DFT-LDA run on Ca4PBiBr2 [P2/m, No. 10] finished: hole mass (harmonic mean over directions) = 0.353 m_e
DFT (PBEsol) run on Mg2ZnSeTe2 [I-4m2, No. 119] finished: hole mass (harmonic mean over directions) = 0.344 m_e, shear modulus (Hill average) = 16.14 GPa, Young's modulus (Hill average) = 43.15 GPa, elastic constant C11 = 71.66 GPa, elastic constant C12 = 24.02 GPa
r2SCAN meta-GGA run on LiN3 [R-3m] (remark: doubtful) finished: hole mass (harmonic mean over directions) = 2.023 m_e
rev-vdW-DF2 run on Mg2Zn3STe4 [R3m] finished: hole mass (harmonic mean over directions) = 0.244 m_e
r2SCAN meta-GGA run on Ba2CaCl6 [P-62m, No. 189] finished: hole mass (harmonic mean over directions) = 1.254 m_e
DFT (PBEsol) run on GaAl2As2Bi [I-4m2, No. 119] (remark: doubtful: the gap is so narrow that the bands may be inverted) finished: hole mass (harmonic mean over directions) = 0.048 m_e
MGGAC run on CsAcSSe [R3m] (remark: doubtful) finished: hole mass (harmonic mean over directions) = 1.137 m_e
r2SCAN meta-GGA run on In2Ga2AsSbP2 [Pm] finished: hole mass (harmonic mean over directions) = 0.126 m_e, highest zone-centre vibration of the computed cell = 354.1 cm⁻¹, energy of mixing from In2Ga2AsSb3 and In2Ga2AsP3 in the Pm structure = 10.08 meV/atom